Computed values

GGA-PBEsol run on KClF6 in #148 (remark: doubtful: two programs disagree under PBEsol) finished: lowest zone-center optical phonon frequency (negative if imaginary) = 36.51 cm^-1
GGA-PBEsol run on Al4SnO8 in C2/m finished: lowest zone-center optical phonon frequency (negative if imaginary) = 140.0 cm^-1, mean high-frequency relative permittivity = 3.308, long-wavelength refractive index n∞ averaged over polarisation directions = 1.819
SOGGA run on Na2GeN2 in #139, under biaxial strain of -0.75% in the (100) plane finished: lowest zone-center optical phonon frequency (negative if imaginary) = 93.94 cm^-1
GGA-PBEsol run on ZrWCoSi2 in #119, under biaxial strain of -1.5% in the (110) plane finished: lowest zone-center optical phonon frequency (negative if imaginary) = 96.12 cm^-1
r²SCAN run on CdHg5S4Te2 in #156 finished: lowest zone-center optical phonon frequency (negative if imaginary) = 12.96 cm^-1
SevenNet-l3i5 (machine-learned potential) run on Ru2RhAl3 in Cmmm finished: lowest zone-center optical phonon frequency (negative if imaginary) = 93.73 cm^-1
HSE run on Cd4SnGeO8 in C2/m, +0.5% biaxial strain in the (010) plane finished: lowest zone-center optical phonon frequency (negative if imaginary) = 63.59 cm^-1
GGA-PBEsol run on WTaGeSi3 in Cm finished: lowest zone-center optical phonon frequency (negative if imaginary) = 139.5 cm^-1, electron-phonon coupling parameter = 0.228, electronic mean free path at T = 300 K = 13.71 nm
r²SCAN run on VNbMoP3 in #146, under biaxial strain of +1.6% in the (0001) plane finished: lowest zone-center optical phonon frequency (negative if imaginary) = 195.7 cm^-1
HSE run on Nb2RuNi in #123 finished: lowest zone-center optical phonon frequency (negative if imaginary) = 121.4 cm^-1
HSE run on CuCdAs in #186 finished: lowest zone-center optical phonon frequency (negative if imaginary) = 19.72 cm^-1
r²SCAN run on Eu2PdPtGe6 in Amm2 finished: lowest zone-center optical phonon frequency (negative if imaginary) = 69.20 cm^-1